trigonal Y2CI2 (#164) by HSE06+D3(BJ) → atomic volume 25 A^3/atom
cubic Co7W (#225) by r2SCAN meta-GGA → atomic volume 11 A^3/atom
orthorhombic GaFe3N (#63), biaxially strained by +0.5% in the (001) plane by DFT (PBEsol) → atomic volume 10 A^3/atom
Mg4La4CdHg3In4 (P-43m) by HSE06 hybrid DFT → atomic volume 26 A^3/atom
In4B3P6Sb (R3m) by r2SCAN meta-GGA → atomic volume 21 A^3/atom
Kr (P63/mmc) by r2SCAN+D4 → atomic volume 46 A^3/atom
orthorhombic Ga2Y2ScN5 (#44) by vdW-DF-C09 → atomic volume 15 A^3/atom
monoclinic Bi2NaLiTe4 (#10) by r2SCAN meta-GGA → atomic volume 31 A^3/atom
Co5Pd2Ni5 (C2/m), -3% biaxial strain in the (010) plane by PET-OMat-S (machine-learned potential) → atomic volume 11 A^3/atom
tetragonal MgAu4Ca5 (#123), -2.4% axial strain in the [001] direction by DFT (PBEsol) → atomic volume 24 A^3/atom
orthorhombic Cu6Ni5Mn (#71) by MACE-MPA-0 (machine-learned potential) → atomic volume 12 A^3/atom
Ti3Pd2PtGe2Si (Amm2), +1% uniaxial strain along [001] by DFT (PBEsol) → atomic volume 15 A^3/atom
monoclinic NbLa2LiO6 (#14), biaxially strained by +2.4% in the (001) plane by r2SCAN meta-GGA → atomic volume 13 A^3/atom
tetragonal NiPt4 (#139) by DFT (PBEsol) → atomic volume 14 A^3/atom
rhombohedral Li3Mg4Ge (#166) by DFT (PBEsol) → atomic volume 19 A^3/atom
hexagonal SnPbCu2La2 (#187), biaxially strained by -1.6% in the (0001) plane by PET-OMAD-S (machine-learned potential) → atomic volume 24 A^3/atom